Simulation summary

NaBeN (space group Cmce) by r2SCAN → ΔH$_f$ -0.75 eV per atom
CaMg$_2$Ag (space group P4/nmm) by r2SCAN → ΔH$_f$ -0.16 eV per atom
Zr$_3$RhAl$_3$Si$_2$ (space group P-62m) by r2SCAN → ΔH$_f$ -0.84 eV per atom
Sc6Au2CO (space group Fm-3m) by r2SCAN → ΔH$_f$ -1.25 eV per atom
CaFe3N3 (space group P21/m) by r2SCAN → ΔH$_f$ -0.47 eV per atom
CsClO$_2$ (space group Cmcm) by r2SCAN → ΔH$_f$ -0.78 eV per atom
Fe$_7$PtN$_2$ (space group Fm-3m) by r2SCAN → ΔH$_f$ -0.14 eV per atom
CaGeO3 (space group C2/c) by r2SCAN → ΔH$_f$ -2.50 eV per atom; vs experiment: CaGeO3 (triclinic, P-1): formation enthalpy -1285.3 kJ/mol (298 K)
WSe$_6$ICl$_6$ (space group P-1) by r²SCAN+U+rVV10 → ΔH$_f$ -0.48 eV per atom
Sr$_2$LaMg$_9$ (space group R-3m) by r2SCAN → ΔH$_f$ -0.08 eV per atom
EuLu2Te4 (space group P2/m) by r²SCAN+rVV10 → ΔH$_f$ -1.66 eV per atom
Cs$_2$CrCl$_6$ (space group P6$_3$mc) by r²SCAN+U+rVV10 → ΔH$_f$ -1.68 eV per atom
RbPu$_2$Cl$_5$ (space group I4/mcm) by r²SCAN+rVV10 → ΔH$_f$ -2.34 eV per atom
Y$_3$Zn$_3$Al$_2$ (space group Cmcm) by r2SCAN → ΔH$_f$ -0.47 eV per atom
KCoRhSe$_3$ (space group P2$_1$/m) by r2SCAN → ΔH$_f$ -0.70 eV per atom
C$_{36}$H$_{22}$F$_{10}$ (space group P-1) by r²SCAN+rVV10 → ΔH$_f$ -0.26 eV per atom
FePt8Cu2 (space group C2/m) by r2SCAN → ΔH$_f$ -0.17 eV per atom
C$_{12}$H$_{12}$N$_2$O$_2$S$_2$Zn (space group Fdd2) by r²SCAN+rVV10 → ΔH$_f$ -0.19 eV per atom
BaCu$_2$As$_4$ (space group Fddd) by r2SCAN → ΔH$_f$ -0.47 eV per atom
Nb6C2N (space group P-3m1) by r2SCAN → ΔH$_f$ -0.74 eV per atom
Sc2MgAg2Au2In (space group P-4m2) by r2SCAN → ΔH$_f$ -0.54 eV per atom
CuMg$_{14}$ZnO$_{16}$ (space group Pmmm) by r²SCAN+U → ΔH$_f$ -2.81 eV per atom
BaMg30FeO32 (space group P4/mmm) by r²SCAN+U → ΔH$_f$ -2.91 eV per atom
Rb$_2$ZnF$_6$ (space group Fm-3m) by r2SCAN → ΔH$_f$ -2.26 eV per atom